Computed values

PBEsol run on Li6SbBi (space group R-3m), neutral Bi-on-Sb antisite, under -0.5% of biaxial strain in the (0001) plane ({111} on the underlying cubic axes), 32-atom cell, from the pure elements finished: formation energy = 0.35 eV
PET-OMat-S (machine-learned potential) run on Sn4GeSi7 (space group Pm), neutral Vac_{Sn} (site 3 of 4), 24-atom cell, from the pure elements finished: formation energy = 2.51 eV
PBE+D3 run on Al2SbBi (space group Pm), neutral Vac_{Sb} (site 1 of 3), 24-atom cell, from the pure elements (remark: doubtful: it includes the strain energy of another functional's geometry) finished: formation energy = 3.07 eV
PBEsol run on Nb6AsP5 (space group C2), neutral Vac_{Nb} (site 1 of 4), 36-atom cell, from the pure elements (remark: doubtful: it includes the strain energy of another functional's geometry) finished: formation energy = 4.86 eV
PBE run on CuNiTi (space group I4mm), neutral Ti_{Cu}, 27-atom cell, from the pure elements finished: formation energy = 1.48 eV
PBEsol run on ZnBaAsF (space group P4/nmm), neutral Vac_{Zn}, 32-atom cell, from the pure elements (remark: doubtful) finished: formation energy = 1.73 eV
SevenNet-0 (machine-learned potential) run on zinc-blende AlN, neutral Vac_{Al}, 32-atom cell, N-rich finished: formation energy = 6.57 eV
PBE run on Ir2RuWO8 (space group Cmmm), neutral Vac_{Ir}, 24-atom cell, from the pure elements finished: formation energy = 0.53 eV
PBE run on MoWSi2 (space group P-6m2), neutral Si_{W}, 36-atom cell, from the pure elements finished: formation energy = 2.46 eV
PBE run on TaZrCN (space group R3m), neutral H_{i}, 28-atom cell, from the pure elements finished: formation energy = 1.62 eV
PBE run on Ti3NbSi4 (space group Pmmm), neutral Vac_{Si} (site 1 of 2), 32-atom cell, from the pure elements finished: formation energy = 1.98 eV
PBE+D3(BJ) run on BC2As (space group Pmm2), neutral Vac_{B}, under +1% of biaxial strain in the (100) plane, 32-atom cell, from the pure elements (remark: doubtful: it includes the strain energy of another functional's geometry) finished: formation energy = 1.19 eV
PBEsol+D3(BJ) run on SnGeSSe3 (space group Pm), neutral Vac_{Se} (site 2 of 6), 24-atom cell, from the pure elements (remark: doubtful: it includes the strain energy of another functional's geometry) finished: formation energy = 1.55 eV
PBEsol run on YAl2N3 (space group P-3m1), neutral Y vacancy, 24-atom cell, from the pure elements (remark: doubtful: it includes the strain energy of another functional's geometry) finished: formation energy = 6.90 eV
r2SCAN+D3(BJ) run on InGa2Se3 (space group P3m1), neutral Ga vacancy (site 1 of 4), 36-atom cell, from the pure elements (remark: doubtful: it includes the strain energy of another functional's geometry) finished: formation energy = 3.07 eV
LDA run on Al2GaSb3 (space group P3m1), neutral Vac_{Al} (site 1 of 2), 24-atom cell, from the pure elements (remark: doubtful: it includes the strain energy of another functional's geometry) finished: formation energy = 2.76 eV
r2SCAN+rVV10 run on BiSb3SeTe5 (space group Cm), neutral Vac_{Te} (site 3 of 5), 30-atom cell, from the pure elements finished: formation energy = 1.55 eV
PBE run on SiGe (space group P3m1), neutral Vac_{Si}, 36-atom cell, Si-rich (remark: doubtful) finished: formation energy = 2.17 eV
r2SCAN+D4 run on Zn3CdS2Se2 (space group Cm), neutral Vac_{S} (next to 3 Cd and 1 Zn), under +2.4% of biaxial strain in the (11-20) plane (on the ordered crystal's own axes), 32-atom cell, from the pure elements (remark: doubtful: it includes the strain energy of another functional's geometry) finished: formation energy = 3.03 eV
r2SCAN run on GeSi5 (space group P3m1), neutral Vac_{Si} (site 7 of 10), 36-atom cell, Ge-rich (remark: doubtful: it includes the strain energy of another functional's geometry) finished: formation energy = 4.03 eV
WC run on Al7P6As (space group Cm), neutral Vac_{P} (site 4 of 6), 42-atom cell, from the pure elements (remark: doubtful: it includes the strain energy of another functional's geometry) finished: formation energy = 4.12 eV
PBE+D3 run on Cd6SSe5 (space group P3m1), neutral Vac_{Cd} (site 2 of 6), 36-atom cell, from the pure elements (remark: doubtful: it includes the strain energy of another functional's geometry) finished: formation energy = 3.10 eV
PBE run on NiPdSi2 (space group P2_1/m), neutral Vac_{Ni}, 32-atom cell, from the pure elements finished: formation energy = 1.76 eV
PET-OMat-S (machine-learned potential) run on B2 AlIr, neutral Vac_{Al}, 32-atom cell, Al-rich finished: formation energy = 1.82 eV